First-principles data

SevenNet-0 (machine-learned potential) run on SiGe3N4O2 (space group P1, No. 1) finished: modulus of rigidity (Hill average) = 59.97 GPa, Hill-averaged Young's modulus = 145.2 GPa, ν (Hill average) = 0.211, longitudinal acoustic velocity (polycrystalline average) = 6.361 km s⁻¹, polycrystalline shear wave velocity = 3.851 km s⁻¹, Debye temperature derived from elastic moduli = 529.4 K
LDA run on Ga2SbBi (space group P-4m2, No. 115) finished: modulus of rigidity (Hill average) = 26.40 GPa, Hill-averaged Young's modulus = 67.23 GPa, elastic stiffness c11 = 88.63 GPa, elastic stiffness c12 = 22.60 GPa, elastic stiffness c13 = 36.89 GPa, elastic stiffness c33 = 74.60 GPa